Simulation summary

Br atom elimination from PdOBr upon gas-phase electron capture to leave the PdO⁻ anion
functional: PBE0-D3(BJ)//ωB97X-D3(BJ)
remark: not checked against measurements
thermodynamic threshold energy at 0 K: 1.09 eV

reaction Rh(acac)(cod)(g) + 11 O2(g) → Rh(s) + 11 CO2(g) + 2 CO(g) + 19/2 H2(g), acac: acetylacetonate, cod: 1,5-cyclooctadiene
functional: RPBE//rev-vdW-DF2
remark: this method missed its lab check, putting depositions too far uphill
ΔE_elec of reaction: -39.96 eV
free energy of reaction, ΔGr, at 200 °C and a partial pressure of 1 bar for each gas: -47.96 eV
free energy of reaction, ΔGr, at 300 °C and a partial pressure of 1 bar for each gas: -49.28 eV
free energy of reaction, ΔGr, at 400 °C and a partial pressure of 1 bar for each gas: -50.63 eV

reaction Al(dmap)(CH3)* → Al(dmap)* + CH3* on Cu(111), dmap: 1-dimethylamino-2-propoxide
functional: rev-vdW-DF2
remark: this method puts whole depositions too far uphill
ΔE of reaction with adsorbates at infinite separation: 0.45 eV

gaseous BBrI, name: bromoiodoboron
functional: CCSD(T)//ωB97X-D3(BJ)
remark: not checked against measurements; spin-contaminated
electron affinity (vertical): 0.94 eV

LiPdIn2 (Fm-3m), r2SCAN structure
functional: r2SCAN with spin–orbit coupling + Boltzmann transport with a constant mean free path
remark: the same calculation in r2SCAN missed its lab check
295 K ordinary Hall coeff. (low field, − for electrons, + for holes): 1.89 ×10⁻¹⁰ m³/C

bare, unpassivated (110) NiAl, N atom (bonded to 2 C and Al, and to Al of the surface; one of 2 alike) of intact adsorbed Al(NMe2)3, adsorbed at a surface density of 1.08 × 10¹⁴ per cm²
functional: PBEsol ΔSCF on r2SCAN+rVV10 geometries
remark: not checked against measurements
core-level N 1s binding-energy shift (relative to N bonded to 2 C and Al in gaseous Al(NMe2)3, after adding the adsorbate-free surface's work function): -0.12 eV

gas-phase proton-transfer reaction SiHCl3 + (CH3)2NNH2 → SiHCl2NHN(CH3)2 + HCl
functional: PBE0-D3(BJ)//ωB97X-D3(BJ)
enthalpy change of the reaction at 298 K: 16.4 kJ mol⁻¹

N vacancy in the near-interface region of Si3N4 on polar-face Al0.25Ga0.75N, 1.2 Å into the amorphous Si3N4 from interface 1, the metal face, (0001), of Al0.25Ga0.75N against Si3N4, at a site bonded to 1 Ga + 2 Si
functional: TASK
remark: one site in one model; the same calculation in HSE06 missed its lab check
defect effective U parameter centered on charge state +2: -0.65 eV
defect effective U parameter centered on charge state +1: 2.44 eV
defect effective U parameter centered on charge state 0: 0.14 eV

the gas-phase dissociative ionization e⁻ + InF2(NH2) → InF(NH2) + F⁺ + 2 e⁻
functional: CCSD(T)//ωB97X-D3(BJ)
remark: not checked against measurements
thermodynamic threshold energy at 0 K: 22.01 eV

interstitial H near the a-HfO2/a-In2O3 interface, on the a-HfO2 side, 5.4 Å from interface 2, bonds: 1 O at charge +1, 2 Hf at charge -1
functional: HISS
remark: one site in one model; shallow levels aren't counted
thermodynamically stable charge state for all Fermi levels in the gap of amorphous In2O3: 1 e

disilicon dinitride oxide (Si2ON2) (Cmc2_1), erbium-on-silicon substitution
functional: DD-RSH-CAM
r_min(Er–O), charge state q = +3: 2.05 Å
off-centre displacement of the Er atom at charge +3: 2.48 Å
r_min(Er–O), charge state q = 0: 2.02 Å
off-centre displacement of the Er atom at charge 0: 0.78 Å
r_min(Er–O), charge state q = -1: 2.02 Å
off-centre displacement of the Er atom at charge -1: 0.36 Å

amorphous In-Zn mixed oxide with a molar In-to-Zn ratio of 1:3, Zn atom (bonded to 4 O at 1.90 to 2.10 Å), defect-free, melt-quenched sample 3
functional: LAK on r2SCAN geometries
remark: such values missed their lab check; a learned potential made the glass; the sign means little, as η is near 1
C_Q (e²qQ/h) of ⁶⁷Zn: -18.5 MHz

gas-phase reaction WCl5(OEt) → WCl5 + OEt
functional: ωB97M-V//PBE0-D3(BJ)
remark: not checked against measurements; unsure, as CCSD(T) disagrees; spin-orbit coupling is treated only roughly
bond dissociation enthalpy, ΔH_298: 247.3 kJ mol⁻¹
ΔGr at 298 K and 1 bar: 190 kJ mol⁻¹
ΔGr at 500 K and 1 bar: 150 kJ mol⁻¹
ΔGr at 700 K and 1 bar: 110 kJ mol⁻¹

amorphous oxide with a metal composition of In:Ga:Zn = 1:3:6, O atom (bonded to 2 Ga and 2 Zn; 2.78 Å from the defect) at interstitial H (charge -1; as a hydroxyl; nearest metals Zn at 2.5 Å, Zn at 2.6 Å, Zn at 2.7 Å, Ga at 2.8 Å and Ga at 2.8 Å)
functional: LAK on r2SCAN geometries
remark: such values missed their lab check; a learned potential made the glass; metals trap two of the electrons, and in HSE06 such forms are almost never as stable as charge +1
¹⁷O C_Q: -2.80 MHz

CH3C adsorbed on Hf/N-terminated HfN(100)
functional: rev-vdW-DF2
remark: this method missed its lab check; the program warned about an electronic state
formation energy w.r.t. CH4(g) + H2(g): 2.75 eV

scandium trialuminide (Al3Sc) (Pm-3m), Ta_Sc at the (111) APB, R = 1/2[1-10]
functional: r2SCAN (VASP)
relaxation volume far from the fault: -7.8 Å³

Si vacancy near the SiO2-covered polar faces of 4H-SiC, 0.7 Å into the 4H-SiC from interface 1, the Si face, (0001), of 4H-SiC against SiO2, at a site bonded to 3 C + 1 O
functional: r2SCAN meta-GGA
remark: one site in one model; the defect moves or rebonds away from this site; includes a wider rearrangement of the stack; the same calculation in HSE06 missed its lab check
defect effective U parameter centered on charge state +1: 1.22 eV

gaseous Zr(NMe2)3(SMe)
functional: PBE0-D3(BJ)
shortest Zr-N distance, centre to ligand: 2.022 Å
upper end of the range of central Zr to ligand N distances: 2.033 Å
distance from the central Zr to the ligand S atom: 2.493 Å
intrinsic atomic orbital partial charge on the central zirconium: 1.28 e
net Bader charge on the Zr center: 2.31 e

amorphous Ga-Zn mixed oxide with a molar Ga-to-Zn ratio of 1:2, O atom (bonded to 2 Ga and 1 Zn; to 2 Ga and 2 Zn without the defect; 3.54 Å from the defect) at interstitial H (charge -1; as H on metal; nearest metals Ga at 1.6 Å, Zn at 1.8 Å, Zn at 2.8 Å, Ga at 2.9 Å and Ga at 2.9 Å)
functional: LAK on r2SCAN geometries
remark: such values missed their lab check; a learned potential made the glass; usually not the lowest form at this charge; the sign means little, as η is near 1
¹⁷O C_Q: 2.40 MHz

methyl-terminated amorphous SiO2 with residual OH (2.8 Si-CH3 and 1.4 OH per nm²), a model of SiOCH, reaction O-H* + BuCCH → O-(BuCCH·H)* (BuCCH = 1-hexyne), 1.45 nm² supercell, gas pressure 10 Pa
functional: transition-state theory on optB88-vdW//r2SCAN+rVV10
remark: r2SCAN+rVV10 missed its lab check on sticking probabilities; one patch of a glass that a learned potential made; the slab may have a lower form
Arrhenius Ea of the reaction from the adsorbed state at 250 °C: 1.81 eV
log10(k/s⁻¹) from the adsorbed state at 250 °C: -5.5
log10(k_−1/s⁻¹) for the reverse step at 250 °C: -12.4
log10 of the fraction of impinging molecules that react at 250 °C: -14.2

neutral complex [Cd(C3H2O4)(H2O)6] in water, capped trigonal prismatic, singlet, ligand bound by 1 carboxyl O; ligand, in any protonation state: malonate
functional: ωB97M-V/SMD//B3LYP-D4 with 12 explicit outer waters
Σq_IAO(outer H2O): -0.09 e

the gas-phase dissociative electron attachment e⁻ + RuCl2(CO)2 → RuCl(CO)2 + Cl⁻
functional: B2GP-PLYP-D3(BJ)//ωB97X-D3(BJ)
remark: not checked against measurements
thermodynamic threshold energy at 0 K: -0.70 eV

alpha-gallium(III) oxide, antimony-on-gallium substitution, q = +2, defect density 1×10²⁰ cm⁻³, without phonon-carrier scattering, orientational average
functional: HSE06 (partly with r2SCAN force constants) + T-matrix and Boltzmann transport
remark: the same calculation in r2SCAN missed its lab check on dopants that give free carriers; the defect's scattering is probably a little low
lattice thermal conductivity at 300 K with defect scattering from force-constant changes only: 13.9 W/(m·K)

intermediate in the aqueous oxidation of the Si-Si bond of Si(SiH3)(NH2)(OH)-SiH3 (a cluster model of silicon with nitrogen) by H2O2, 3 further explicit waters, etchant at 1 mol/L, multistep oxidation; at this point: adduct
functional: ωB97M-V/SMD//B3LYP-D4
Si(central)–Si(leaving) Wiberg index: 0.91
charge of the central Si in Knizia's intrinsic atomic orbital scheme: 1.04 e
intrinsic atomic orbital (IAO) charge of the departing silicon: 0.31 e